Simulation summary

## zinc-blende indium monophosphide (F-43m), (110) surface plane, 6.2 Å thin film
HSE06@PBE results
calculated smallest direct gap: 1.745 eV
experiment: bulk InP (cubic (-43m), F-43m): band gap 1.35 eV

## Ga<sub>3</sub>In<sub>2</sub>Sb<sub>5</sub> (R3m), (11-20) surface plane, 8.9 Å thin film
PBEsol results
calculated smallest direct gap: 0.881 eV
experiment: bulk Ga0.6In0.4Sb (alloy, F-43m): band gap 0.4 eV (polycrystal, 300 K, electrical and optical)

## BaCdOSe (Pm)
PBE results
volume: 25.0 Å³ per atom

## PbGeSe<sub>2</sub> (Pmc2<sub>1</sub>)
rVV10 results
density: 6.625 g/cm³
mean distance to the nearest neighbour: 2.676 Å
lattice constant a: 4.172 Å
lattice constant b: 4.471 Å
lattice constant c: 11.77 Å
mean distance from Pb to its 3 nearest neighbours: 2.993 Å

## Hf<sub>2</sub>GeSiO<sub>8</sub> (C2), Nb dopant on a Hf site (Nb<sub>Hf</sub>) (site 2 of 2), 1 of 4 replaced
PBE results
remark: doubtful: it relaxed to a cell whose proportions differ from the given one's by over 8%
net spin moment of the cell: 0.999 μB
largest spin moment on one atom: 0.770 μB

## Ni<sub>2</sub>Pt<sub>4</sub>Ge<sub>3</sub> (Amm2)
r²SCAN results
density of states within about 0.4 eV of the Fermi level: 0.305 states/eV per atom

## K<sub>3</sub>Na<sub>3</sub>B<sub>2</sub>S<sub>6</sub> (P-1)
rSCAN results
calculated widest gap near the Fermi level: 2.961 eV
calculated gap between filled and empty levels: 2.961 eV

## SnPtS3Se (Pm)
PET-OMAD-S+D3(BJ) (machine-learned potential) results
volume: 19.2 Å³ per atom